First-principles data

Ca2Mn3O16Re [#8] was studied in r2SCAN+rVV10, where its energy of mixing from CaMn2O8 and CaRe2O8 in the P-3m1 structure equals 0.912 meV/atom.
Within r2SCAN+rVV10, Ca2MnO16Re3 [#8] is found to have an energy of mixing from CaMn2O8 and CaRe2O8 in the P-3m1 structure of 1.211 meV/atom.